When ordered Nb$_{0.5}$Ta$_{0.5}$W [P4mm, tetragonal] is calculated with PET-OMat-S (machine-learned potential), the lowest zone-center optical phonon frequency (negative if imaginary) is 111.9 cm-1. We ran HSEsol on MnMoN$_{2}$ [P-6m2, hexagonal] (at 9 GPa) and found that its maximum site-projected spin moment is 2.947 Bohr magnetons.